| Compound | System | Theory | Remark | Result |
|---|---|---|---|---|
| hydroxylated hexagonal La2O3(0001), with 10.0 OH per nm² | reaction Ru(tmm)(CO)3 → Ru(tmm)(CO)2* + CO (Ru(tmm)(CO)3 = tricarbonyl(trimethylenemethane)ruthenium) at a full inhibitor layer of aniline (bound by aniline + OH* → C6H6N* + H2O; 3.3 per nm²), 1.20 nm² cell, gas at 10 Pa | transition-state theory on optB88-vdW//r2SCAN+rVV10 | not checked against measurements; from a constrained structure, not a true saddle; the slab has a lower form; the surface has many forms, and lower ones may exist; with estimated vibrations | lg(k/s⁻¹) for the reaction starting from the adsorbed state, 250 °C -23.7 |
| bare Ru(0001) | reaction RuO4 → RuO3* + O* at a full inhibitor layer of butyltrihydroxysilane (bound by Si(nBu)(OH)3 → SiC4H11O3* + ½ H2; 5.1 per nm²), less one molecule per cell,, 1.57 nm² cell | r2SCAN+rVV10 | not checked against measurements; from a constrained structure, not a true saddle; the reference layer relaxed to a lower form; the top may be a constrained point on the way into the layer | transition-state energy relative to the separated reactants -0.59 eV; change in transition-state energy due to the inhibitor (inhibited − uninhibited, most favorable site on each) 4.67 eV |
| amorphous HfO2 with 6.7 OH per nm² | reaction O-H* + Hf(NMe2)4 → O-Hf(NMe2)3* + HNMe2 (Hf(NMe2)4 = tetrakis(dimethylamido)hafnium) at a full inhibitor layer of butanoic acid (bound by nPrCOOH + OH* → C4H7O2* + H2O; 5.0 per nm²), less one molecule per cell,, 1.19 nm² cell, gas at 10 Pa | transition-state theory on r2SCAN+rVV10 | not checked against measurements; a surface atom is drawn up, over an unknown barrier; an unconfirmed saddle; one patch of a glass that a learned potential made; the top may be a constrained point on the way into the layer; with estimated vibrations | log10 of the net turnover frequency in s⁻¹ at 150 °C, neglecting competing reactions -11.2; log10 of the net turnover frequency in s⁻¹ at 250 °C, neglecting competing reactions -10.2; log10 of the net turnover frequency in s⁻¹ at 350 °C, neglecting competing reactions -9.5 |
| bare (111) face of iridium | reaction Ru(tmm)(CO)3 → C7H5O3Ru* + H* (by C-H scission; Ru(tmm)(CO)3 = tricarbonyl(trimethylenemethane)ruthenium) at a full inhibitor layer of aniline (bound by aniline → aniline*; 1.3 per nm²), 1.59 nm² cell, gas at 10 Pa | transition-state theory on optB88-vdW//r2SCAN+rVV10 | not checked against measurements; other bonds change too; with estimated vibrations | log10 of the backward rate constant (s⁻¹) at 250 °C 9.3; log10 of the reactive sticking probability at 250 °C 0.0 |
| bare TiN(100) slab | reaction Mo(CO)6 → Mo(CO)5* + CO* at a full inhibitor layer of thiophene (bound by thiophene → C4H3S* + ½ H2; 3.9 per nm²), less one molecule per cell,, 1.78 nm² cell | r2SCAN+rVV10 | the inhibitors move aside, over an unknown barrier | TS bond length of the reacting Mo–C pair 2.84 Å; TS bond length of the reacting Mo–Ti pair 3.77 Å; TS bond length of the reacting C–Ti pair 2.48 Å |
| bare (111) face of copper | reaction [C3H3N2]* + Ru(tmm)(CO)3 → [C3H3N2]Ru(tmm)(CO)2* + CO (Ru(tmm)(CO)3 = tricarbonyl(trimethylenemethane)ruthenium) at a full inhibitor layer of imidazole (bound by imidazole → C3H3N2* + ½ H2; 6.1 per nm²), 1.48 nm² cell | r2SCAN+rVV10 | not checked against measurements; from a constrained structure, not a true saddle | transition-state energy relative to the separated reactants 2.89 eV; activation energy Ea referenced to the adsorbed state 3.34 eV |
| bare W(110) | reaction [C4H9S]* + Ta(NMe2)5 → NMe2* + [C4H9S]Ta(NMe2)4 (Ta(NMe2)5 = pentakis(dimethylamido)tantalum) at a full inhibitor layer of butanethiol (bound by BuSH → C4H9S* + ½ H2; 6.1 per nm²), 1.48 nm² cell, gas at 10 Pa | transition-state theory on r2SCAN+rVV10 | not checked against measurements; a surface atom is drawn up, over an unknown barrier; an inhibitor lifts off the surface, over an unknown barrier; from a constrained structure, not a true saddle; the final products' energy is unknown; with estimated vibrations | log10 of the net turnover frequency in s⁻¹ at 150 °C, neglecting competing reactions -119.4; log10 of the net turnover frequency in s⁻¹ at 250 °C, neglecting competing reactions -97.7; log10 of the net turnover frequency in s⁻¹ at 350 °C, neglecting competing reactions -83.0 |
| methylated amorphous SiO2 (a model of SiOCH), with 2.8 Si-CH3 and 1.4 OH per nm² | reaction Ru(tmm)(CO)3 → Ru(tmm)(CO)2* + CO (Ru(tmm)(CO)3 = tricarbonyl(trimethylenemethane)ruthenium) at a full inhibitor layer of (tert-butyl)(dimethylamino)dimethylsilane (bound by SiMe2(tBu)(NMe2) + H* → SiC6H15* + C2H7N; 0.7 per nm²), 1.45 nm² cell | rev-vdW-DF2//r2SCAN+rVV10 | not checked against measurements; one patch of a glass that a learned potential made; the slab may have a lower form | ΔEr for non-interacting reactants going to non-interacting products 1.47 eV |
| Mo(110) with a (2×1) array of threefold-coordinated O adatoms at a coverage of 0.5 ML | reaction HfCl4 → HfCl3* + Cl* at a full inhibitor layer of butanethiol (bound by BuSH → C4H9S* + ½ H2; 5.0 per nm²), less one molecule per cell,, 1.82 nm² cell | optB88-vdW//r2SCAN+rVV10 | not checked against measurements; the inhibitors move aside, over an unknown barrier; the reference layer relaxed to a lower form; the top may be a constrained point on the way into the layer | transition-state energy relative to the separated reactants -0.48 eV |
| Cu2O(100) with 5.6 bridging OH/nm² standing in for copper's native oxide, carrying the product of the reaction O-H* + WCl5 → O-WCl4* + HCl | reaction WCl4* + H2 → WHCl3* + HCl, 1.43 nm² cell, gas at 10 Pa | transition-state theory on r2SCAN+rVV10 | not checked against measurements | log10 of the desorption rate constant of the gaseous product in s⁻¹ at 250 °C 11.1; log10 of the reactive sticking probability at 250 °C -12.1 |
| model native oxide of Mo: a-MoO3, 4.1 OH nm⁻² | reaction O-H* + Ru(EtCp)2 → O-Ru(EtCp)* + EtCpH (Ru(EtCp)2 = bis(ethylcyclopentadienyl)ruthenium) at a full inhibitor layer of aniline (bound by aniline + OH* → C6H6N* + H2O; 2.7 per nm²), 1.46 nm² cell, gas at 10 Pa | transition-state theory on rev-vdW-DF2//r2SCAN+rVV10 | not checked against measurements; a higher saddle may lie on the way; a surface atom is drawn up, over an unknown barrier; no saddle was found; one patch of a glass that a learned potential made; the products lie above the transition state; with estimated vibrations | log10 of the net turnover frequency in s⁻¹ at 150 °C, neglecting competing reactions -15.2; log10 of the net turnover frequency in s⁻¹ at 250 °C, neglecting competing reactions -11.4; log10 of the net turnover frequency in s⁻¹ at 350 °C, neglecting competing reactions -8.9 |
| β-Si3N4(0001) with 6.0 Cl and 6.0 NH per nm² | tetrakis(ethylmethylamido)hafnium adsorbed, 1.50 nm² cell, gas at 10 Pa | transition-state theory on rev-vdW-DF2//r2SCAN+rVV10 | not checked against measurements | log₁₀ of the equilibrium fractional surface coverage of the undissociated molecule at 250 °C, reactions excluded -9.9 |